Calculated properties

[rev-vdW-DF2] Ta-Pd compound Ta2Pd (Fmmm), (100) surface, slab thickness = 12.7 Å (remark: doubtful: it includes the strain energy of another functional's geometry): surface energy = 2.79 J/m²
[r2SCAN meta-GGA] Ba-Sr-Pd compound BaSr3Pd (Cmc21), (110) surface, slab thickness = 22.2 Å (remark: doubtful: it includes the strain energy of another functional's geometry): surface energy = 0.51 J/m²
[DFT (PBEsol)] Ti2NbIn (P4/mmm), (110) surface, 7.1 Å film: surface energy = 1.89 J/m²
[DFT (PBEsol)] Ta4Ru (I4/m), (100) surface, 10.8 Å film: surface energy = 3.01 J/m²
[BEEF-vdW] Ta-W-Mo compound Ta3WMo (C2/m), (100) surface, slab thickness = 13.1 Å (remark: doubtful: it includes the strain energy of another functional's geometry): surface energy = 3.13 J/m²
[r2SCAN meta-GGA] Pr2O2Te (100) (I4/mmm), slab thickness = 4.0 Å: surface energy = 0.65 J/m²
[optB88-vdW] iron cobalt germanide (FeCo3Ge) (Cmcm), (001) surface, slab thickness = 4.0 Å (remark: doubtful: it includes the strain energy of another functional's geometry): surface energy = 2.09 J/m²
[HSE06 hybrid DFT] Mg-Pd-Bi compound Mg4PdBi (C2/c), (001) surface, slab thickness = 5.3 Å (remark: doubtful: it includes the strain energy of another functional's geometry): surface energy = 0.74 J/m²
[r²SCAN+rVV10] calcium gold germanide (Ca4Au2Ge) (R-3m), (10-11) surface, slab thickness = 12.9 Å (remark: doubtful: it includes the strain energy of another functional's geometry): surface energy = 0.85 J/m²
[MEAM (force field)] Co-Pd compound CoPd2 (Immm), (110) surface, slab thickness = 10.9 Å: surface energy = 1.68 J/m²
[PET-MAD-S 1.6 (machine-learned potential)] Ta-Rh-Pt compound Ta5RhPt4 (P4/mmm), (101) surface, slab thickness = 11.1 Å: surface energy = 2.83 J/m²
[DFT (PBEsol)] Mg-In-Sn compound MgIn6Sn2 (P-3m1), (11-20) surface, slab thickness = 10.3 Å: surface energy = 0.43 J/m²